Calculated properties

rVV10+SOC gives NiGa2O4 in P-3m1 an electronic density of states near the Fermi level (within about 0.2 eV) of 0.172 states/eV per atom, a max. atomic spin moment ms of 1.521 μB and a magnitude of the largest atomic orbital magnetic moment of 0.115 μB.
PBEsol+SOC predicts that tetragonal AuPd3 in No. 139 has an electronic density of states near the Fermi level (within about 0.2 eV) of 1.565 states/eV per atom and an average band velocity magnitude at EF of 2.377 10⁵ m/s.
vdW-DF-C09 gives cubic Ti3Zn in No. 223 an electronic density of states near the Fermi level (within about 0.2 eV) of 1.003 states/eV per atom.
PBEsol predicts that Ni4ZnSb in C2/m has an electronic density of states near the Fermi level (within about 0.2 eV) of 0.666 states/eV per atom, a polycrystalline shear modulus in the Voigt-Reuss-Hill approximation of 51.81 GPa, a VRH Young's modulus of 141.9 GPa, a Poisson's ratio νH in the Hill approximation of 0.369, a vL (polycrystal) of 5.117 km s⁻¹ and a polycrystalline shear wave velocity of 2.331 km s⁻¹.